Computed values

formula & symmetry & system & functional & remark & E_surf [J m-2] \\
\hline
tetragonal Ti-V-Mn compound TiV5Mn4 & P4/mmm, tetragonal & (101)-oriented surface, 11.2 Å thick film & DFT (PBEsol) & - & 3.4 \\
tetragonal TiNb3C2N2 & I4/mmm, tetragonal & (100)-oriented surface, 10.9 Å thick film & optB88-vdW & doubtful: it includes the strain energy of another functional's geometry & 1.7 \\
Cs2NiH4 & I4/mmm & (100) surface, 9.1 Å film & MS0 & doubtful: it includes the strain energy of another functional's geometry & 0.2 \\
tetragonal Ag2InBS4 & I-4, tetragonal & (100)-oriented surface, 5.5 Å thick film & r2SCAN+D4 & - & 0.6 \\
monoclinic barium lanthanum copper sulfide BaLaCuS3 & P21/m, monoclinic & (010)-oriented surface, 8.1 Å thick film & r2SCAN meta-GGA & - & 0.7 \\
orthorhombic La-Zn-Al compound LaZnAl & Imm2, orthorhombic & (100)-oriented surface, 9.2 Å thick film & r2SCAN meta-GGA & - & 1.2 \\
rhombohedral Sr2AsCl & R-3m, rhombohedral & (11-20)-oriented surface, 6.7 Å thick film & DFT-LDA & - & 0.9 \\
TaNi5 & C2/m & (110) surface, 12.8 Å film & HSE06 hybrid DFT & doubtful: it includes the strain energy of another functional's geometry & 2.6 \\